substitutional tungsten (W_Zn) with additional hydrogen near the a-HfO₂/a-InGaZn₄O₇ heterointerface, d_int = 0.3 Å (in a-HfO₂, from interface #1)
functional: HSE06
remark: one site in one model; shallow levels aren't counted; the passivant doesn't stay bonded at the defect; includes a wider rearrangement of the stack
stable charge across the gap of amorphous InGaZn4O7: 5 e